Simulation summary

crystal & space group & system & method & result \\
\hline
MgMn$_{2}$Se$_{2}$Te & Imm2, No. 44 & on the lattice of MgZn2Se2Te & DFT-r2SCAN & calculated band gap 0.9 eV \\
ZrVCo & Imma, No. 74 & - & DFT-r2SCAN & mass per unit volume 7.471 g/cm³; mean nearest-neighbour distance 2.617 angstrom; lattice parameter a 4.882 angstrom; b lattice parameter 5.194 angstrom; c lattice constant 7.051 angstrom; average distance from V to its 15 nearest neighbors 3.036 angstrom \\
ScNbGa & P4/nmm, No. 129 & - & MACE-MPA-0 (machine-learned potential) & ΔE$_{f}$ -0.4 eV atom⁻¹ \\
Zr$_{3}$NbZn$_{2}$ & P4/mmm, No. 123 & - & MACE-MPA-0 (machine-learned potential) & wavenumber of the lowest-lying optical phonon at the Brillouin zone centre (negative if imaginary) 72.48 cm^-1 \\